| Formula | Case | Method | Final-state Mg–Si bond length (new bond) [Å] |
|---|---|---|---|
| 2×1-reconstructed Si(100) surface with each dimer atom capped by a single hydrogen atom | reaction Si-H* + Mg(EtCp)2 → Si-Mg(EtCp)* + EtCpH (ligand exchange on a hydrogen-ended surface), periodic cell with a 1.18 nm² cross section | r2SCAN+rVV10 | 2.54 |